DFT results

rigid-ion Morse (force field) predicts that hexagonal strontium titanium oxide SrTiO3 in P63/mmc (+2% uniaxial strain parallel to [1-100]) has a strain-induced change in total energy of 3.133 meV atom⁻¹ and a uniaxial tensile stress (negative in compression) of 3.983 GPa.
PBEsol gives tetragonal indium gallium phosphide InGa2P3 in I-4m2 (+0.75% (110) biaxial strain) a strain-induced change in total energy of 0.841 meV atom⁻¹ and an average in-plane normal stress (+ tensile, − compressive) of 0.883 GPa.
MACE-MPA-0 (machine-learned potential) predicts that trigonal CoCuIn intermetallic in P3m1 (-0.5% (0001) biaxial strain) has a strain-induced change in total energy of 0.603 meV atom⁻¹ and an average in-plane normal stress (+ tensile, − compressive) of -1.353 GPa.
LDA predicts that WMoSe4 in P-6m2 (+1.2% biaxial strain in the (0001) plane) has a strain-induced change in total energy of 4.100 meV atom⁻¹ and an average in-plane normal stress (+ tensile, − compressive) of 2.722 GPa.